ωB97M-V//r2SCAN+rVV10 run on amorphous HfO₂ surface with an OH density of 6.7 nm⁻², reaction O-[C3H9Si]* + Hf(MeCp)2Me2 → O-Hf(MeCp)2Me* + [C3H9Si]Me (Hf(MeCp)2Me2 = dimethylbis(methylcyclopentadienyl)hafnium) at a full inhibitor layer of (dimethylamino)trimethylsilane (bound by SiMe3(NMe2) + H* → SiC3H9* + C2H7N; 2.5 per nm²), less one molecule per cell,, A = 1.19 nm² per cell (remark: not checked against measurements; a higher saddle may lie on the way; an unconfirmed saddle; one patch of a glass that a learned potential made) finished: saddle-point energy relative to the isolated reactants = 2.12 eV, ΔE‡ (from the adsorbed state) = 3.37 eV
r2SCAN+rVV10 run on amorphous silicon oxycarbide with 9% C and no H (modelled as Si42C10O64), reaction Si-O + HF → Si-F + H-O of one molecule with one Si-O bond, at one 1.63 Å bond picked as typical, with the attacked Si bonded to 4 O, and the leaving O to 2 Si at an angle of 134° to the bond (remark: barely checked against measurements; the glass is a bond-switching model; probably about 0.2 eV too low, to judge by coupled cluster on molecules; the attacked bond doesn't fully break) finished: E(TS) − E(free molecule) − E(empty glass) = 0.69 eV, activation energy relative to the molecule's lowest-energy state next to the bond = 1.14 eV
optB88-vdW//r2SCAN+rVV10 run on bare molybdenum(110), reaction Mo(NMe2)4 → Mo(NMe2)3* + NMe2* (Mo(NMe2)4 = tetrakis(dimethylamido)molybdenum) at a full inhibitor layer of (dimethylamino)trimethylsilane (bound by SiMe3(NMe2) → SiC5H14N* + ½ H2; 2.0 per nm²), A = 1.54 nm² per cell (remark: not checked against measurements; a structure isn't fully relaxed; the inhibitors move aside, over an unknown barrier; the top may be a constrained point on the way into the layer) finished: saddle-point energy relative to the isolated reactants = 2.87 eV, TS energy on the inhibited surface relative to that on the uninhibited surface, each at its best site = 6.70 eV
PBE0-D3(BJ) on r2SCAN+rVV10 geometries run on amorphous SiOCN network in which 11% of the atoms are hydrogen (simulation cell Si₄₀O₄₀N₁₈C₁₀H₁₄), reaction Si-N + NH3 → Si-NH2 + H-N of one molecule with one Si-N bond, attack on one representative Si center with 2 O, 1 N and 1 C neighbors, breaking its 1.73 Å bond to the N that bridges 3 Si at 116° and 118° to that bond (remark: barely checked against measurements; the glass is a bond-switching model; probably about 0.2 eV too low, to judge by coupled cluster on molecules; the attacked bond doesn't fully break; a higher saddle may lie on the way) finished: E(TS) − E(free molecule) − E(empty glass) = 2.17 eV, activation energy relative to the molecule's lowest-energy state next to the bond = 2.80 eV